At the r2SCAN-L level, Al4NP2As (Pmm2) shows a density of states within about 0.4 eV of the Fermi level of 0.024 states/eV per atom.
According to DFT-PBEsol, Si substituting for Ga (7-fold site) in Ca3Ni3Ga8 (P-1) (1 in 16) has a density of states within about 0.4 eV of the Fermi level of 0.370 states/eV per atom.
At the DFT-PBEsol level, Li_Mg in cubic Ba3MgO (No. 221) (1 in every 8 substituted) shows a density of states within about 0.4 eV of the Fermi level of 0.947 states/eV per atom.
According to DFT-r2SCAN, Vac_Pt⁰ (14-fold site) in trigonal Pt3Ni4Ge4 (No. 156) (33-atom supercell) has a density of states within about 0.4 eV of the Fermi level of 0.470 states/eV per atom.
At the DFT-HSE06 level, Si substituting for Ga (site 1 of 3) in Sr2PtPd3Ga4 (P-4m2) (1 in 16) shows a density of states within about 0.4 eV of the Fermi level of 0.402 states/eV per atom.
According to DFT-r2SCAN, tetragonal Cu5Zn2Ga (No. 139) has a density of states within about 0.4 eV of the Fermi level of 0.263 states/eV per atom.
According to r2SCAN+SOC, Sr_Ba⁰ (next to 4 Ba and 4 Sr) in tetragonal Ba5Sr4 (No. 139) (27-atom supercell) has a density of states within about 0.4 eV of the Fermi level of 1.422 states/eV per atom.
According to DFT-HSE06, Ga substituting for Si in FeSi2 (P4/mmm) (1 in 16) has a density of states within about 0.4 eV of the Fermi level of 0.073 states/eV per atom.
According to DFT-HSE06, hexagonal WAl5 (No. 182) has a density of states within about 0.4 eV of the Fermi level of 0.146 states/eV per atom.
According to rev-vdW-DF2, Si_Sb in hexagonal LaNiSb (No. 194) (1 in every 8 substituted) has a density of states within about 0.4 eV of the Fermi level of 0.660 states/eV per atom.
At the r2SCAN+D3(BJ) level, TiSn2S2Te2Se2 (C2/m) shows a density of states within about 0.4 eV of the Fermi level of 0.266 states/eV per atom and an energy of mixing from TiSn2S2Se4 and TiSn2S2Te4 in the C2/m structure of 9.574 meV/atom.
At the DFT-r2SCAN level, Au_Ru⁰ in tetragonal Sc3Ru2Au (No. 123) (24-atom supercell) shows a density of states within about 0.4 eV of the Fermi level of 0.431 states/eV per atom.
According to OFR2, ZrCoZn (P-62m) has a density of states within about 0.4 eV of the Fermi level of 0.855 states/eV per atom.
According to DFT-HSE06, rhombohedral Pd4Ag (No. 166) has a density of states within about 0.4 eV of the Fermi level of 1.000 states/eV per atom.
According to SG4, monoclinic Ba2Zn3HgAl2Ge2 (No. 5) has a density of states within about 0.4 eV of the Fermi level of 0.337 states/eV per atom.
According to DFT (LDA), Tl_Ga (4-fold site) in orthorhombic Sr2Ni4Ga3Sn (No. 21) (1 in every 9 substituted) has a density of states within about 0.4 eV of the Fermi level of 0.580 states/eV per atom.
According to DFT-r2SCAN, Vac_Sc⁰ (next to 2 Ag and 6 Al) in orthorhombic Sc4AgAl3 (No. 47) (32-atom supercell) has a density of states within about 0.4 eV of the Fermi level of 0.626 states/eV per atom.
At the DFT-r2SCAN level, trigonal UCu2As2 (No. 164) shows a density of states within about 0.4 eV of the Fermi level of 0.517 states/eV per atom, a spin polarisation near the Fermi level of 71.35 % and a largest spin moment on one atom of 2.130 μB.
According to DFT-HSE06, a neutral Hf interstitial in HfTi3N (Pmn21) (30-atom cell) has a density of states within about 0.4 eV of the Fermi level of 0.452 states/eV per atom.
According to DFT-PBEsol, a neutral N interstitial in PtNi6Ge (P-6m2) (24-atom cell) has a density of states within about 0.4 eV of the Fermi level of 1.310 states/eV per atom, a net spin moment of the cell of 0.000 μB and a largest spin moment on one atom of 0.000 μB.
According to DFT-r2SCAN, Co_Ta in C15 TaCr2 (1 in every 8 substituted) has a density of states within about 0.4 eV of the Fermi level of 0.857 states/eV per atom, a spin polarisation near the Fermi level of -9.82 %, a net spin moment of the cell of 2.934 μB and a largest spin moment on one atom of 1.946 μB.
According to HSE12s, Pt_Ni in cubic Nb6NiAu (No. 200) (1 in every 4 substituted) has a density of states within about 0.4 eV of the Fermi level of 0.945 states/eV per atom.
At the DFT-PBEsol level, Ga_Co in monoclinic CoNi3Al4 (No. 12) (1 in every 4 substituted) shows a density of states within about 0.4 eV of the Fermi level of 0.443 states/eV per atom, a net spin moment of the cell of 0.000 μB and a largest spin moment on one atom of 0.000 μB.
According to DFT-PBEsol, a neutral Nb-on-Al antisite in TiNbCo5Al (P4/mmm) (32-atom cell) has a density of states within about 0.4 eV of the Fermi level of 0.794 states/eV per atom, a spin polarisation near the Fermi level of -4.34 %, a net spin moment of the cell of 1.061 μB and a largest spin moment on one atom of 0.172 μB.